Within PBEsol on r²SCAN geometries, niobium on the tantalum site in Ta4N5 (I4/m) (remark: not checked against measurements) is found to have a solution energy (against bulk Nb and bulk Ta) of 0.06 eV.
Li on Mo's site in MoP (P-6m2) was studied in optB86b-vdW on r²SCAN geometries (remark: not checked against measurements), where its solution energy (against bulk Li and bulk Mo) equals 1.06 eV.
an extra Rh atom in amorphous Y2Si2O7 (charge +1, Fermi level at mid-gap, mean over cells' lowest sites) was studied in r²SCAN+rVV10 on r²SCAN geometries (remark: not checked against measurements; a learned potential made the glass), where its solution energy (against bulk Rh) equals 2.30 eV and its solution energy (against a free Rh atom) equals -3.49 eV.
Within PBEsol on r²SCAN geometries, zinc on the niobium site in NbN (P-6m2) (remark: not checked against measurements) is found to have a solution energy (against bulk Zn and bulk Nb) of 4.06 eV.